Cr1 Mn2 Pd1 in Fm-3m / OFR2 (remark: doubtful) / heat of formation -0.02 eV/atom
Al2 B2 Ca1 O7 in R32 / DFT (LDA) (remark: doubtful: it includes the strain energy of another functional's geometry) / heat of formation -3.14 eV/atom
N2 Ta1 V1 in Pmm2 / MACE-MPA-0 (machine-learned potential) / heat of formation -0.96 eV/atom
As1 Cu2 P1 Si2 Ti2 in P4mm / PET-OMat-S (machine-learned potential) / heat of formation -0.52 eV/atom
In1 Na1 O2 in R-3m / r²SCAN+D4 / heat of formation -1.92 eV/atom
Be1 Cl3 Cs1 in C2/m / PET-OMat-S (machine-learned potential) / heat of formation -1.91 eV/atom
Al1 As3 In5 Sb3 in P3m1 / DFT-PBEsol / heat of formation -0.13 eV/atom
Au4 Ca1 Sb4 Sr3 in Fmm2 / hybrid DFT (HSE06) / heat of formation -0.91 eV/atom
Cu3 Ta1 Ti2 in P2/m / MS1 / heat of formation -0.02 eV/atom
scheelite-type YAsO4 / RPA@r²SCAN / heat of formation -2.73 eV/atom
Be3 Cd2 S3 Se2 in R3m / DFT-PBEsol / heat of formation -0.67 eV/atom
Au2 Cs1 F3 in Immm / r²SCAN+SOC / heat of formation -1.21 eV/atom
Al2 C2 V3 W1 in P3m1 / optB88-vdW (remark: doubtful: it includes the strain energy of another functional's geometry) / heat of formation -0.45 eV/atom
Cd2 Hg1 S1 Se2 in P3m1 / DFT-PBEsol / heat of formation -0.46 eV/atom
Br6 Rb2 Sn1 in I4/m / DFT (r2SCAN) / heat of formation -1.52 eV/atom
ordered ZrW0.5Mo0.5 in P4mm / hybrid DFT (HSE06) (remark: doubtful: it includes the strain energy of another functional's geometry) / heat of formation 0.09 eV/atom
Mg3GeO in Imma / DFT (r2SCAN) / heat of formation -1.20 eV/atom
SrPb4S5 in Immm / r²SCAN+rVV10+SOC / heat of formation -1.00 eV/atom
LaCuAs in P-6m2 / MS-B86bl / heat of formation -0.97 eV/atom
Co4Ni in Immm / r²SCAN+rVV10 / heat of formation -0.01 eV/atom
Y2CBr2 in R-3m / PET-OMat-S+D3(BJ) (machine-learned potential) / heat of formation -1.54 eV/atom
Cs1 La2 Na1 O4 in P-6m2 / DFT (r2SCAN) / heat of formation -2.86 eV/atom
Ti2CuPdAl2 in C2/m / DFT-PBEsol / heat of formation -0.47 eV/atom
TaNbPt2Au8 in C2/m / DFT (r2SCAN) / heat of formation -0.08 eV/atom
S1 Se2 Te1 Zn4 in Pmm2 / MACE-MPA-0+D3(BJ) (machine-learned potential) / heat of formation -0.63 eV/atom
Be7 Mg1 S5 Se3 in P3m1 / DFT (r2SCAN) / heat of formation -1.13 eV/atom
Ti3MoRh2 in P4/mmm / DFT-PBEsol / heat of formation -0.61 eV/atom
Mg2Nb2Se7 in C2/m / DFT-PBEsol / heat of formation -0.66 eV/atom
Cd1 S2 Te2 Zn3 in Amm2 / DFT-PBEsol / heat of formation -0.52 eV/atom
Cu4 S6 Si1 Sn1 in Cm / PBEsol+D3 / heat of formation -0.49 eV/atom
Fe2NiGa inverse Heusler alloy / RPA@PBEsol (remark: doubtful: it includes the strain energy of another functional's geometry) / heat of formation -0.21 eV/atom
N1 O2 Sr1 V1 in Ima2 / MS2 (remark: doubtful: it includes the strain energy of another functional's geometry) / heat of formation -2.18 eV/atom